Computed values

Task: estimate the rev-vdW-DF2//r²SCAN+rVV10 result for the etch step (*Si)3SiH + MeOH(g) → (*Si)3Si(OCH3) + H2(g) (MeOH replacing H) on H-terminated Si(111) with one H per top-layer Si atom (1.15 nm² cell) (remark: r2SCAN+rVV10 missed its lab check on barriers).
Answer: intrinsic activation energy (relative to the adsorbed reactant) 1.40 eV, transition-state energy relative to the separated reactants 1.22 eV, E_a,rev (from the adsorbed products) 1.98 eV and overall barrier including desorption (largest rise from any state to a later one) 1.40 eV

Q: What does rev-vdW-DF2//r²SCAN+rVV10 give for the etch step (*O)2SiF2 + H(g) → (*O)SiHF2 + *O• (H• breaking the Si-O back bond, from the Si side) on a-SiO2 (4.1 F/nm²) (at a site with one Si that starts bonded to F at 1.56, F at 1.58, O at 1.60 and O at 1.61 Å, whose 1.60 Å bond breaks, 1.45 nm² cell) (remark: r2SCAN+rVV10 missed its lab check on barriers; a lower path may exist; one patch of a glass that a learned potential made; one site of one small amorphous model; semilocal DFT tends to lower or remove radicals' barriers; the surface is metastable, as it has a lower form)?
A: The energy barrier from the adsorbed reactants to the transition state is 1.97 eV, the transition-state energy relative to the separated reactants is 1.93 eV, the reverse barrier is 0.22 eV and the E_a,overall (largest value of later-state energy minus earlier-state energy) is 1.97 eV.

Q: What does ωB97M-V//r²SCAN+rVV10 give for the reaction PH2(tBu) → C4H10P* + H* (by P-H scission, with the H going to the surface's N or O, opening one of the surface's Si-N bonds; PH2(tBu) = (tert-butyl)phosphine) on a-Si2N2O with mixed termination (1.7 NH2 + 3.4 OH + 3.4 NH per nm²) (1.18 nm² cell) (remark: r2SCAN+rVV10 missed its lab check on barriers; its edge-sharing tetrahedra may be unusually reactive; one patch of a glass that a learned potential made; the slab has a lower form)?
A: The E_a from the adsorbed state is 1.96 eV and the transition-state energy relative to the separated reactants is 1.38 eV.

Q: What does HSE06-D3(BJ)//r²SCAN+rVV10 give for the reaction Ge2H6(g) → GeH3* + GeH3* (dissociative adsorption; GeH3 goes to the Ge atom and GeH3 to the Si atom) at two neighbouring rebonded atoms at a step's foot (bare Si and bare Ge) on 2×1-reconstructed Si(001) with rebonded SB steps, otherwise H-terminated (4.73 nm² cell) (remark: r2SCAN+rVV10 missed its lab check on barriers)?
A: The activation barrier from the adsorbed state is 0.56 eV and the transition-state energy relative to the separated reactants is -0.25 eV.

Task: estimate the rev-vdW-DF2//r²SCAN+rVV10 result for the reaction OH* + pyrrole → NC4H4* + H2O on a-Al2O3 with a surface OH coverage of 7.2 per nm² (1.11 nm² cell) (remark: r2SCAN+rVV10 missed its lab check on barriers; includes a surface proton's move; one patch of a glass that a learned potential made; other bonds change too; the slab has a lower form).
Answer: E_a from the adsorbed state 1.07 eV

Task: estimate the RPBE//r²SCAN+rVV10 result for the reaction O-H* + Hf(NMe2)4 → O-Hf(NMe2)3* + HNMe2 (first ligand exchange) on hydroxyl-covered (0001) face of hexagonal La2O3 with an areal density of 10.0 OH nm⁻² (1.20 nm² cell) (remark: r2SCAN+rVV10 missed its lab check on barriers).
Answer: activation barrier from the adsorbed state -0.29 eV, transition-state energy relative to the separated reactants 1.09 eV, activation energy of the reverse reaction starting from the adsorbed products 0.58 eV and overall energy barrier including desorption (largest rise from any state to a later one) 1.38 eV

Q: What does rev-vdW-DF2//r²SCAN+rVV10 give for the reaction [C2H6N]* + RuCp2 → C5H5* + [C2H6N]Ru(C5H5) (RuCp2 = bis(cyclopentadienyl)ruthenium) at a full inhibitor layer of bis(dimethylamino)dimethylsilane (bound by SiMe2(NMe2)2 → SiC4H12N* + C2H6N*; 1.1 per nm²) on bare TiN(100) (1.78 nm² cell) (remark: not checked against measurements; a structure isn't fully relaxed; from a constrained structure, not a true saddle; its electronic state is in doubt)?
A: The E_a from the adsorbed state is 3.64 eV.

Q: What does r²SCAN+rVV10 give for the reaction P-O + H2O → P-OH + H-O of one molecule with one P-O bond in phosphosilicate glass (PSG) with P:Si = 1:8 (Si32P4O74 model) (at one 1.54 Å bond picked as typical, with the attacked P bonded to 4 O, and the leaving O to 1 P and 1 Si at an angle of 157° to the bond) (remark: barely checked against measurements; the glass is a bond-switching model; other bonds change too; probably about 0.2 eV too low, to judge by coupled cluster on molecules; the highest of 2 saddles; the H passes by way of another atom; includes the molecule's move from another atom, where it may react more easily; a higher saddle may lie on the way)?
A: The activation energy relative to the molecule's lowest-energy state next to the bond is 1.06 eV.

Task: estimate the r²SCAN+rVV10 result for the reaction Ru(dmbd)(CO)3 → Ru(dmbd)(CO)2* + CO* (Ru(dmbd)(CO)3 = tricarbonyl(2,3-dimethylbutadiene)ruthenium) on bare W(110) surface (1.13 nm² cell) (remark: this method missed its lab check on barriers).
Answer: E_a from the adsorbed state 0.36 eV and transition-state energy relative to the separated reactants -5.38 eV

Task: estimate the ωB97M-V//r²SCAN+rVV10 result for the reaction Ge2H6(g) + H* → GeH3* + GeH4(g) (exchange with a surface group; the molecule's Ge atom gives one of its own H atoms to the leaving group, and takes the surface's) at a surface Ge atom on Ge(110) surface covered with adsorbed hydrogen (1.36 nm² cell) (remark: not checked against measurements).
Answer: activation barrier from the adsorbed state 1.66 eV, transition-state energy relative to the separated reactants 1.35 eV, activation energy of the reverse reaction starting from the adsorbed products 1.78 eV and overall energy barrier including desorption (largest rise from any state to a later one) 1.66 eV

Q: What does RPBE//r²SCAN+rVV10 give for the reaction SiMe3(NMe2) → C5H14NSi* + H* (by C-H scission, on the surface's metal atoms; SiMe3(NMe2) = (dimethylamino)trimethylsilane) on Cu(100), with half a layer of Cl in fourfold hollows (c(2×2)) (1.01 nm² cell) (remark: r2SCAN+rVV10 missed its lab check on barriers)?
A: The E_a from the adsorbed state is 2.10 eV and the transition-state energy relative to the separated reactants is 2.44 eV.

Task: estimate the HSE06-D3(BJ)//r²SCAN+rVV10 result for the reaction C2H2(g) → C2H2* (addition to dangling bonds; one C atom bonds to the bare site) at a bare Si atom on 4H-polytype SiC(0001) otherwise covered by H (a neighbouring Si bears H, 0.98 nm² cell) (remark: r2SCAN+rVV10 missed its lab check on barriers).
Answer: activation barrier from the adsorbed state 0.06 eV, transition-state energy relative to the separated reactants -0.15 eV, reverse barrier 1.29 eV and overall kinetic barrier (largest cumulative energy climb between any state and a later one) 0.06 eV

Q: What does RPBE//r²SCAN+rVV10 give for the reaction Hf(NMe2)4 → Hf(NMe2)3* + NMe2* (Hf(NMe2)4 = tetrakis(dimethylamido)hafnium) on bare Mo(110) surface (1.12 nm² cell) (remark: r2SCAN+rVV10 missed its lab check on barriers; a higher saddle may lie on the way)?
A: The E_a from the adsorbed state is 0.54 eV and the transition-state energy relative to the separated reactants is 0.47 eV.

Task: estimate the r²SCAN+rVV10 result for the reaction Zr-O + H2O → Zr-OH + H-O of one molecule with one Zr-O bond in a-ZrSiO4 (at one 2.12 Å bond picked as typical, with the attacked Zr bonded to 7 O, and the leaving O to 3 Zr at angles of 109° and 132° to the bond) (remark: barely checked against measurements; a learned potential made the glass; other bonds change too; probably about 0.2 eV too low, to judge by coupled cluster on molecules; the search is unsure in glasses with a metal; includes the molecule's move from another atom, where it may react more easily; the attacked bond doesn't fully break).
Answer: activation energy relative to the molecule's lowest-energy state next to the bond 2.30 eV

Q: What does ωB97M-V//r²SCAN+rVV10 give for the reaction O-H* + Hf(MeCp)2Me2 → O-Hf(MeCp)2Me* + CH4 (Hf(MeCp)2Me2 = dimethylbis(methylcyclopentadienyl)hafnium) on a-Ta2O5 with a surface OH coverage of 4.7 per nm² (1.27 nm² cell) (remark: r2SCAN+rVV10 missed its lab check on barriers; one patch of a glass that a learned potential made; the saddle covers only part of the step; the slab has a lower form)?
A: The E_a from the adsorbed state is 0.55 eV and the transition-state energy relative to the separated reactants is -1.00 eV.

Task: estimate the rev-vdW-DF2//r²SCAN+rVV10 result for the etch step (*N)2SiF2 + H2O(g) → (*N)SiF2(OH) + *NH (H2O breaking the Si-N back bond; once the site has reacted with 1 HF; the site also has a dative bond to *NH) on amorphous Si3N4 with 4.3 NH2 and 4.3 NH per nm² (at the Si that starts bonded to F at 1.64, F at 1.68, N at 1.86, N at 1.96 and N at 1.97 Å, whose 1.96 Å bond breaks, 1.16 nm² cell) (remark: r2SCAN+rVV10 missed its lab check on barriers; a barrierless path may exist; a higher saddle may lie on the way; its edge-sharing tetrahedra may be unusually reactive; one patch of a glass that a learned potential made; one site of one small amorphous model; the saddle covers only a later part of the step; the surface is metastable, as it has a lower form).
Answer: energy barrier from the adsorbed reactants to the transition state 1.22 eV and transition-state energy relative to the separated reactants 0.53 eV